First-principles data

## Ta₂Ni₉Sn in P4/mmm
r2SCAN meta-GGA results
log moment slope with log volume: 3.12
hydrostatic bulk modulus: 213 GPa

## Ba₇InSb₂O₂ in I4/mmm
r2SCAN+rVV10 results
log moment slope with log volume: 0.64
hydrostatic bulk modulus: 37.5 GPa